When In2AlGaSe6 (P1) is calculated with r²SCAN, the distance from Al to its farthest first-shell neighbor is 2.449 Å. When orthorhombic AlNi₂ (Cmc2₁, orthorhombic) (P = 5 GPa) is calculated with r²SCAN, the distance from Al to its farthest first-shell neighbor is 2.553 Å and the ΔV/V0 is -2.660 %. When monoclinic AlGa₂Te₃ (C2/m, monoclinic) (under uniaxial strain of +2.4% in the [010] direction) is calculated with r²SCAN+D3(BJ), the distance from Al to its farthest first-shell neighbor is 2.666 Å and the mean transverse strain ε_trans is -0.722 %. When triclinic GaAlZn₂Ag₂Te₆ (P1, triclinic) (P = 1.5 GPa) is calculated with HSE06, the distance from Al to its farthest first-shell neighbor is 2.663 Å and the ΔV/V0 is -3.033 %. When theta-Al₂O₃ (C2/m, monoclinic) (under uniaxial strain of -1% in the [010] direction) is calculated with r²SCAN, the distance from Al to its farthest first-shell neighbor is 1.987 Å and the mean transverse strain ε_trans is 0.219 %. When orthorhombic Al₂InN₃ (Imm2, orthorhombic) (+1.2% isotropic strain within the (001) plane) is calculated with r²SCAN, the distance from Al to its farthest first-shell neighbor is 1.923 Å and the out-of-plane strain normal to (001) is -1.382 %. When orthorhombic AlGa₂N₃ (Imm2, orthorhombic) (+1% isotropic strain within the (001) plane) is calculated with r²SCAN, the distance from Al to its farthest first-shell neighbor is 1.901 Å and the out-of-plane strain normal to (001) is -1.095 %. When Al4AsSb3 (Amm2) (at 1 GPa) is calculated with r²SCAN, the distance from Al to its farthest first-shell neighbor is 2.673 Å and the ΔV/V0 is -1.611 %. When CdAlSiN3 (P21) (+1.5% biaxial strain in the (100) plane) is calculated with HSE06, the distance from Al to its farthest first-shell neighbor is 1.934 Å and the out-of-plane strain normal to (100) is -0.999 %. When monoclinic BiSbAlS₄Br (Cm, monoclinic) (-0.8% isotropic strain within the (001) plane) is calculated with r²SCAN+D3(BJ), the distance from Al to its farthest first-shell neighbor is 2.492 Å and the out-of-plane strain normal to (001) is 0.934 %. We ran r²SCAN on WAlO4 (Cmmm) and found that its distance from Al to its farthest first-shell neighbor is 1.895 Å. We ran PBEsol on orthorhombic Al₂BAs₃ (Imm2, orthorhombic) (+0.5% isotropic strain within the (100) plane) and found that its distance from Al to its farthest first-shell neighbor is 2.471 Å and its out-of-plane strain normal to (100) is -0.256 %. When orthorhombic Co₅AlTa₂ (C222, orthorhombic) (under uniaxial strain of +2.4% in the [100] direction) is calculated with r²SCAN, the distance from Al to its farthest first-shell neighbor is 2.750 Å and the mean transverse strain ε_trans is -0.563 %. When AlNbO4 (Pnc2) (+0.8% uniaxial strain along [100]) is calculated with HSE06, the distance from Al to its farthest first-shell neighbor is 1.995 Å and the mean transverse strain ε_trans is -0.198 %. When monoclinic GaAl₂Zn₆V₃ (C2/m, monoclinic) (-1.5% isotropic strain within the (001) plane) is calculated with r²SCAN, the distance from Al to its farthest first-shell neighbor is 2.697 Å and the out-of-plane strain normal to (001) is 0.807 %. We ran r²SCAN on orthorhombic AlGaB₂N₄ (Amm2, orthorhombic) (+0.8% isotropic strain within the (001) plane) and found that its distance from Al to its farthest first-shell neighbor is 1.851 Å and its out-of-plane strain normal to (001) is -0.537 %. We ran HSE06 on GaAl3As3Sb (Cm) (-1.5% biaxial strain in the (100) plane) and found that its distance from Al to its farthest first-shell neighbor is 2.641 Å and its out-of-plane strain normal to (100) is 0.746 %. When orthorhombic AlCo₃W₂ (Cmmm, orthorhombic) (-2.4% isotropic strain within the (001) plane) is calculated with r²SCAN, the distance from Al to its farthest first-shell neighbor is 2.763 Å and the out-of-plane strain normal to (001) is 2.139 %. When orthorhombic AlAgTe₂ (Pmn2₁, orthorhombic) (-1.6% isotropic strain within the (100) plane) is calculated with r²SCAN, the distance from Al to its farthest first-shell neighbor is 2.739 Å and the out-of-plane strain normal to (100) is 1.629 %. When orthorhombic Al₂In₂NP₃ (Amm2, orthorhombic) (-4.5% isotropic strain within the (001) plane) is calculated with r²SCAN, the distance from Al to its farthest first-shell neighbor is 1.931 Å and the out-of-plane strain normal to (001) is 5.009 %. We ran r²SCAN on monoclinic AlAuS₂ (C2/c, monoclinic) (-0.75% isotropic strain within the (001) plane) and found that its distance from Al to its farthest first-shell neighbor is 2.475 Å and its out-of-plane strain normal to (001) is 0.801 %. We ran r²SCAN on monoclinic Al₄SrO₇ (C2/c, monoclinic) (under uniaxial strain of -1% in the [010] direction) and found that its distance from Al to its farthest first-shell neighbor is 1.810 Å and its mean transverse strain ε_trans is 0.252 %. We ran r²SCAN+D3(BJ) on monoclinic AlCuTe₂ (Pm, monoclinic) (P = 0.5 GPa) (remark: doubtful) and found that its distance from Al to its farthest first-shell neighbor is 2.774 Å. We ran r²SCAN on monoclinic Al₂In₂N₃As (Pm, monoclinic) (-3% isotropic strain within the (001) plane) and found that its distance from Al to its farthest first-shell neighbor is 1.984 Å and its out-of-plane strain normal to (001) is 2.495 %. When orthorhombic ordered AlP₀.₅As₀.₅ (Pmc2₁, orthorhombic) (P = 4 GPa) is calculated with r²SCAN, the distance from Al to its farthest first-shell neighbor is 2.422 Å and the ΔV/V0 is -4.287 %. We ran r²SCAN on orthorhombic Al₆Ga₃ZrHf₂ (Fmmm, orthorhombic) (+0.8% isotropic strain within the (001) plane) and found that its distance from Al to its farthest first-shell neighbor is 3.005 Å and its out-of-plane strain normal to (001) is -0.153 %. We ran HSE06 on orthorhombic AlSc₂N₃ (Immm, orthorhombic) (under uniaxial strain of +1.2% in the [010] direction) and found that its distance from Al to its farthest first-shell neighbor is 2.243 Å and its mean transverse strain ε_trans is -0.282 %. We ran r²SCAN on Al2B3N5 (Imm2) (-2% biaxial strain in the (001) plane) and found that its distance from Al to its farthest first-shell neighbor is 1.861 Å and its out-of-plane strain normal to (001) is 1.317 %. When orthorhombic AlHg₂KS₄ (I222, orthorhombic) (P = 1 GPa) is calculated with r²SCAN, the distance from Al to its farthest first-shell neighbor is 2.262 Å and the ΔV/V0 is -4.096 %. When monoclinic AlInB₂N₄ (Pm, monoclinic) (under uniaxial strain of -0.75% in the [001] direction) is calculated with r²SCAN, the distance from Al to its farthest first-shell neighbor is 1.976 Å and the mean transverse strain ε_trans is 0.182 %. When TiAl2 (Cmmm) (-2% biaxial strain in the (100) plane) is calculated with r²SCAN, the distance from Al to its farthest first-shell neighbor is 2.843 Å and the out-of-plane strain normal to (100) is 1.258 %. When In2AlGaP3As (Cm) (-0.5% biaxial strain in the (010) plane) is calculated with r²SCAN, the distance from Al to its farthest first-shell neighbor is 2.447 Å and the out-of-plane strain normal to (010) is 0.322 %.